{"compound": "MnAu₈Cu₂", "system": "(110)-oriented slab, roughly 8 angstroms thick, using the ordered phase's crystallographic axes, outermost gold atoms replaced by mercury", "method": "r2SCAN", "density of states within about 0.2 eV of the Fermi energy [states/eV per atom]": 0.351, "maximum spin magnetic moment on a single atom [Bohr magnetons]": 4.418}
{"compound": "Ti₂AlN MAX phase", "system": "(101̄0) slab, 7.7 Å thick film", "method": "LDA", "work function Φ [eV]": 3.91}
{"compound": "Sr₂SnS₃", "space_group": "C2/c, No. 15", "system": "(0 0 1) slab, 7.9 Å thick film", "method": "PBEsol", "electron affinity (EA) [eV]": 1.72}
{"compound": "Ta₅Fe", "space_group": "P4/mmm, No. 123", "system": "(1 1 0) slab, 6.7 Å thick film", "method": "vdW-DF-cx", "magnetization M [μ_B/atom]": 0.06}
{"compound": "Co4PtNi", "space_group": "Pmm2", "method": "PBEsol+DMFT", "largest paramagnetic-state d-shell local moment at long times [Bohr magnetons]": 0.958, "largest instantaneous d-shell moment m_inst [Bohr magnetons]": 1.672, "quasiparticle mass enhancement": 2.328}
{"compound": "Ta2W4Mo", "space_group": "Cm", "method": "HSE06", "density of states within about 0.4 eV of the Fermi energy [states/eV per atom]": 0.350}
{"compound": "CaRuPtSi₂", "space_group": "I4̄m2, No. 119", "method": "mBEEF", "density of states within about 0.4 eV of the Fermi energy [states/eV per atom]": 0.319}
{"compound": "VRh₄Pt₄", "space_group": "I4/mmm, No. 139", "method": "PET-OMat-S (machine-learned potential)", "heat of formation [eV per atom]": -0.28}
{"compound": "trigonal BaSi₂", "method": "r2SCAN", "a [Å]": 4.057, "lattice parameter c [Å]": 5.378, "measured": "a = 4.047, c = 5.33 Å (high-pressure form, EuGe2 type, X-ray diffraction)"}
{"compound": "Zr₄NbCN₄", "space_group": "Cm, No. 8", "system": "neutral Cᵢ defect, 30-atom simulation cell", "method": "PBEsol", "density of states within about 0.4 eV of the Fermi energy [states/eV per atom]": 0.333}
{"compound": "ZrTi3Ge2", "space_group": "Fmm2", "method": "MS-PBEl", "mean atomic volume [Å3/atom]": 17.2}
{"compound": "ordered Hf₀.₂Zr₀.₈Se₂", "space_group": "C2/m, No. 12", "system": "nanosheet, 1-layer", "method": "HSE06+D3", "theoretical band gap [eV]": 1.19}
{"compound": "Ag₃Br₂Cl₂", "space_group": "P1̄, No. 2", "method": "HSE06", "theoretical band gap [eV]": 0.00}
{"compound": "BaZnGa₂Al", "space_group": "I4̄m2, No. 119", "system": "neutral Oᵢ defect, 25-atom simulation cell", "method": "PBEsol", "density of states within about 0.4 eV of the Fermi energy [states/eV per atom]": 0.342}
{"compound": "Ga₂V₂O₇", "space_group": "C2/m, No. 12", "method": "HISS", "magnetization M [μ_B/atom]": 0.18}
{"compound": "ordered ReS₀.₅SeTe₀.₅", "space_group": "P1̄, No. 2", "method": "PET-OMat-S+D3(BJ) (machine-learned potential)", "Voigt–Reuss–Hill shear modulus [GPa]": 35.63, "E_VRH [GPa]": 89.19, "VRH Poisson's ratio": 0.252}
{"compound": "LaNiGeN", "space_group": "P4/nmm", "system": "neutral Ni-on-Ge antisite, 32-atom cell", "method": "PBEsol", "density of states within about 0.4 eV of the Fermi energy [states/eV per atom]": 0.503}
{"compound": "Co3NiSi8", "space_group": "P4/mmm", "system": "Al substituting for Co (site 1 of 2), 1 in 12", "method": "PBEsol", "substitutional energy [eV]": 3.14}
{"compound": "SrPd2In", "space_group": "P63/mmc", "system": "neutral Ar interstitial, 32-atom cell, from the pure elements", "method": "BEEF-vdW", "remark": "doubtful: it includes the strain energy of another functional's geometry", "formation energy [eV]": 2.68}
{"compound": "LuBiO₄", "space_group": "P2/c, No. 13", "method": "HLE16", "electron band mass [m_e]": 0.38}
{"compound": "Fe2CrMn", "space_group": "Immm", "method": "PBEsol", "density of states within about 0.4 eV of the Fermi energy [states/eV per atom]": 1.179, "spin polarization ratio near the Fermi energy [%]": 42.82, "Voigt–Reuss–Hill shear modulus [GPa]": 95.05, "E_VRH [GPa]": 252.8, "maximum spin magnetic moment on a single atom [Bohr magnetons]": 2.162, "VRH Poisson's ratio": 0.330}
{"compound": "V3CoNi2", "space_group": "P4/mmm", "system": "(110) surface, 7.1 Å film", "method": "HSE06", "density of states within about 0.2 eV of the Fermi energy [states/eV per atom]": 0.694}
{"compound": "Hf2Ta2WC5", "space_group": "R-3m", "system": "V substituting for W, 1 in 4", "method": "SevenNet-l3i5 (machine-learned potential)", "substitutional energy [eV]": -1.55}
{"compound": "YZnPS", "space_group": "R3̄m, No. 166", "system": "nanosheet, layer count 2", "method": "HSE06+D3", "electron affinity (EA) [eV]": 4.85}